First-principles data

LDA gives Cs3RbIr2Cl2Br10 (#25) (P = 8 GPa) a N(E) within ~0.4 eV of E_F of 0.664 states/eV per atom.

OFR2 predicts that ScTiFe2 (#123) has a magnetic moment of 0.06 μB/atom.